PBEsol ΔSCF on r²SCAN+rVV10 geometries predicts that a C atom (in C11H13Hf; bonded to H, 2 C and Hf; one of 10 alike) of reacted HfCp2Me2 (split into C11H13Hf (on O) and CH3 (on Si)) on dried amorphous SiO2, with strained, exposed Si and 1.4 free OH per nm² (coverage 0.69 per nm²) (remark: not checked against measurements; one small patch, and a learned potential made the glass; the surface is metastable, as it has a lower form; other products may be lower) has a core-level C 1s binding-energy shift (relative to C bonded to H, 2 C and Hf in gaseous HfCp2Me2) of 0.05 eV.